Calculated properties

Q: What does ωB97M-V//r2SCAN+rVV10 give for MoF$_{6}$ bound to hydroxylated monoclinic HfO$_{2}$(001), areal density of bridging OH 7.6/nm² (coverage 0.95 per nm², reacted: split into MoOF5 (with O from the surface, on Hf) and F (on Hf), 1 Mo-F bond opened) (remark: not checked against measurements; other products may be lower)?
A: The adsorption energy with surface reaction, referenced to the gas-phase molecule (exothermic negative) is -3.29 eV.